First-principles data

compound & symmetry & case & method & result \\
\hline
Ca$_{2}$AuO$_{2}$Br & R$\bar{3}$m, No. 166 & - & AM05 & average volume per atom 19.7 Å³ per atom \\
CaAg$_{4}$P$_{2}$ & Cmmm, No. 65 & pressure: 2.5 GPa & DFT-r2SCAN & maximum first-shell Ag–neighbour separation r$_{max}$ 2.907 angstrom; relative volume variation -2.679 % \\
Pd3NiZn2 & P4/mmm & - & OFR2 & net magnetic moment μ 0.14 μB per atom \\
InGa$_{2}$Sb$_{3}$ & I$\bar{4}$m2, No. 119 & - & HISS & calculated minimum direct band gap 0.722 eV \\